Computed values

Task: estimate the r2SCAN+rVV10 with HSE06 band edges result for 1L-HfSe2 contacted by NiSi2(110) (remark: this method failed a lab check: a barrier's change between two contacts, against spectra).
Answer: electron barrier 0.295 eV and hole barrier 0.841 eV

Task: estimate the r2SCAN with HSE06 band edges result for the YPt3/6H-SiC(0001) metal-semiconductor junction (remark: this method failed its lab check).
Answer: electron barrier 1.16 eV and hole barrier 1.75 eV

Q: What does r2SCAN+rVV10 with HSE06 band edges give for the Sb(0001)/LaScO3(100) (orthorhombic perovskite structure) interface?
A: The electron barrier is 3.30 eV.

Task: estimate the r2SCAN with HSE06 band edges result for the LuSi/Si(111) metal-semiconductor junction, with O segregated at the interface (remark: this method failed its lab check).
Answer: electron barrier 0.47 eV and hole barrier 0.65 eV

Q: What does r2SCAN+rVV10 with HSE06 band edges give for P4/mmm PdHg(110) on Ia-3 Lu2O3(110) (remark: this method failed a lab check: a barrier's change between two metals on one substrate)?
A: The electron barrier is 2.91 eV and the hole barrier is 2.80 eV.

Q: What does r2SCAN+rVV10 with HSE06 band edges give for a R-3m As(0001)/P-4m2 AlGaAs2(100) [zincblende (110)] stack (remark: this method failed a lab check: a barrier's change between two metals on one substrate)?
A: The electron barrier is 0.75 eV and the hole barrier is 1.00 eV.

Q: What does r2SCAN+rVV10 with HSE06 band edges give for Fm-3m TiC(100) on Fm-3m GeTe(100) (remark: this method failed a lab check: a barrier's change between two metals on one substrate)?
A: The electron barrier is 0.59 eV and the hole barrier is -0.30 eV.

Task: estimate the r2SCAN+rVV10 with HSE06 band edges result for the Pd(001)/TiO2(101) (rutile structure) interface.
Answer: electron barrier 0.83 eV
When Pd on TiO2 is measured, the Schottky barrier for electrons is 0.67 eV (initial value in air, before hydrogen exposure).